Calculated properties

NaScTe2 (space group R-3m) by r²SCAN+rVV10 => energy separation ΔE to the next valence band 0.00 eV
ZrF₄ (space group No. 141) by DFT-r2SCAN => energy separation ΔE to the next valence band 0.19 eV